NbNi3P3 in Pmmn, #59, spin-restricted by r²SCAN+rVV10 => formation enthalpy -0.56 eV/atom
Si3As2Se3 in Cmc21 by r²SCAN+rVV10 => volume per atom 23.5 Å^3/atom
GeTa2Te6 in C2/m, #12 by r²SCAN+rVV10 => volume per atom 27.5 Å^3/atom
SrLaNiCoO6 in I-4, #82 by r2SCAN => volume per atom 11.1 Å^3/atom
Mn6CuGaN2 in Amm2, #38 by r2SCAN => D_calc 6.72 g/cm³, energy above the convex hull of competing phases 41 meV/atom, cohesive energy per atom 3.91 eV/atom, total density of states (TDOS) at E_F 0.47 per eV per atom
La4Co5Ru in P-1, #2 by r2SCAN => D_calc 7.75 g/cm³, energy above the convex hull of competing phases 59 meV/atom, cohesive energy per atom 4.63 eV/atom, total density of states (TDOS) at E_F 0.60 per eV per atom
BeCN2 in Pnma, #62, (010)-oriented surface by r2SCAN => VBM depth below vacuum 5.67 eV
AlVO3 in P-1, #2 by r²SCAN+U => D_calc 4.03 g/cm³, energy above the convex hull of competing phases 25 meV/atom
Fe2Co5Ga in P4/mmm, #123 by PBEsol => G 86 GPa, Young's modulus of elasticity 229 GPa
GaAlO3 in R-3, #148 by r2SCAN => compression modulus 245 GPa
Nb3Mn3GeSiB in P-6, #174, double counting: fixed, bands: pbesol, kelvin: 600 by PBEsol+DMFT at 600 K with a fixed double counting, paramagnetic => PM-state E_gap (DMFT) 0.0 eV, DMFT mass renormalization 1.55, γ per formula unit (DMFT) 17.7 mJ/(mol K²), largest PM-state long-lived site magnetic moment along one axis calculated with DMFT 0.49 μ_B, largest DMFT instantaneous local moment m_inst along the spin quantisation axis 2.05 μ_B
Pt2NiIn in P4/mmm by r2SCAN => compression modulus 199 GPa
VSe2O6 in P4cc, #103 by r²SCAN+U+rVV10 => G 32 GPa, Young's modulus of elasticity 79 GPa
ScOsO4 in I41md, #109 by r2SCAN => D_calc 7.25 g/cm³, energy above the convex hull of competing phases 17 meV/atom, cohesive energy per atom 6.17 eV/atom
CuMgAuO2 in P4/mmm, #123 by r2SCAN => D_calc 8.58 g/cm³, energy above the convex hull of competing phases 248 meV/atom, cohesive energy per atom 4.19 eV/atom, total density of states (TDOS) at E_F 0.28 per eV per atom
FeO in P42/mmc, #131 by r²SCAN+U => D_calc 4.90 g/cm³; vs observed: FeO (Fm-3m): density 5.721 g/cm³
TaMnAl in Cmcm, #63, (021)-oriented surface by r2SCAN => surface energy 2.50 J m⁻²
AlSnN in P3m1, #156 by r²SCAN+rVV10 => D_calc 5.63 g/cm³, energy above the convex hull of competing phases 94 meV/atom, cohesive energy per atom 5.03 eV/atom, total density of states (TDOS) at E_F 0.13 per eV per atom
Ta2Ni3CuGa2 in Pn-3m, #224, compare: mixture by PBEsol => GGA-PBEsol atomic volume 13.05 Å^3/atom, energy of formation ΔE_f (GGA-PBEsol) -0.285 eV/atom
PbNiO3 in Fd-3m, #227 by r2SCAN (remark: the magnetic order is undecided) => maximum magnetic moment on an individual atom 0.52 μ_B, net magnetization 0.20 T, modulus of the electron spin polarization P(E_F) 69 %, FM stabilisation energy against the most favourable competing order 5 meV per magnetic atom
2H alpha-In2Se3 in P63mc, #186 by r²SCAN+rVV10 => formation enthalpy -0.68 eV/atom; vs observed: In2Se3 (phase not stated): formation enthalpy -345.6 kJ/mol (298 K)
VGe in Pm-3m, no spin by r2SCAN => formation enthalpy 0.08 eV/atom
InAlF4 in P4/mbm, #127 by r²SCAN+rVV10 => volume per atom 13.4 Å^3/atom
NaInSb in P-3m1, #164, start: HSE06 by G₀W₀@HSE06 with spin-orbit coupling => classification margin from one-shot GW 0.06 eV, signed inversion gap at the G0W0 level (negative when bands are inverted) -0.06 eV, lasting inversion energy from one-shot GW -0.06 eV
Ba2AuAs in Fm-3m by HSE06 => calculated band gap 0.92 eV
BaLaCoRuO6 in P21, #4 by r²SCAN+U => D_calc 6.95 g/cm³, energy above the convex hull of competing phases -8 meV/atom
ScZrMn3Co in Amm2 by r2SCAN => total magnetic moment per atom 0.00 μ_B/atom
LaAg5In2 in P1, #1 by r2SCAN => formation enthalpy -0.25 eV/atom
TiTa2Fe4IrSn3 in I-4m2, #119 by PBEsol => D_calc 11.61 g/cm³, total density of states (TDOS) at E_F 0.37 per eV per atom
NaNiPO4 in Fdd2, #43 by HSE06 => mean altermagnetic spin-splitting energy calculated with the HSE06 hybrid functional 0.048 eV
Sc2MgGeP4 in Pc, #7 by r²SCAN+rVV10 => formation enthalpy -0.98 eV/atom
L21 Mn2TiSi, (111)-oriented surface by r2SCAN => surface energy 2.17 J m⁻²